Calculated properties

At the r²SCAN level, HfZr2Cu4Si4 (Immm) shows a mean imaginary dielectric constant ε₂ due to interband transitions at wavelengths of 800 to 2500 nm of 23.
At the r²SCAN level, tetragonal Cu₆BaP₂ (P4/mmm) shows a mean imaginary dielectric constant ε₂ due to interband transitions at wavelengths of 800 to 2500 nm of 13.
According to r²SCAN, tetragonal Sn₄GaCu₃Ba₂ (P-4m2) has a mean imaginary dielectric constant ε₂ due to interband transitions at wavelengths of 800 to 2500 nm of 24.
At the r²SCAN level, tetragonal Y₅CSe₄ (I4/mmm) shows a mean imaginary dielectric constant ε₂ due to interband transitions at wavelengths of 800 to 2500 nm of 10.
According to r²SCAN, orthorhombic PtNi₂Hf (Cmcm) has a mean imaginary dielectric constant ε₂ due to interband transitions at wavelengths of 800 to 2500 nm of 32.
At the r²SCAN level, tetragonal Ga₂Ir₄FeMg (P4/mmm) shows a mean imaginary dielectric constant ε₂ due to interband transitions at wavelengths of 800 to 2500 nm of 19.
According to r²SCAN, tetragonal Zn₂CuTa (P4mm) has a mean imaginary dielectric constant ε₂ due to interband transitions at wavelengths of 800 to 2500 nm of 31.
According to r²SCAN, tetragonal Zn₂IrBaGe (P4/mmm) has a mean imaginary dielectric constant ε₂ due to interband transitions at wavelengths of 800 to 2500 nm of 7.5.
At the r²SCAN level, tetragonal Au₂SrP (I-4m2) shows a mean imaginary dielectric constant ε₂ due to interband transitions at wavelengths of 800 to 2500 nm of 4.7.
According to r²SCAN, tetragonal Zr₂NiN₂ (I4/mmm) has a mean imaginary dielectric constant ε₂ due to interband transitions at wavelengths of 800 to 2500 nm of 11.
At the r²SCAN level, LaAgSn (Pnma) shows a mean imaginary dielectric constant ε₂ due to interband transitions at wavelengths of 800 to 2500 nm of 22.
According to r²SCAN, tetragonal AlCu₄Y₂Si₃ (P-4m2) has a mean imaginary dielectric constant ε₂ due to interband transitions at wavelengths of 800 to 2500 nm of 24.
At the r²SCAN level, ScRh3Ge2 (P63/mmc) shows a mean imaginary dielectric constant ε₂ due to interband transitions at wavelengths of 800 to 2500 nm of 21.
According to r²SCAN, tetragonal Pd₇GeSb₂ (I4/mmm) has a mean imaginary dielectric constant ε₂ due to interband transitions at wavelengths of 800 to 2500 nm of 57.
According to r²SCAN, orthorhombic HfIr₂Si (Cmcm) has a mean imaginary dielectric constant ε₂ due to interband transitions at wavelengths of 800 to 2500 nm of 32.
According to r²SCAN+rVV10, monoclinic La₄SiSeS₂ (P2/m) has a mean imaginary dielectric constant ε₂ due to interband transitions at wavelengths of 800 to 2500 nm of 5.3.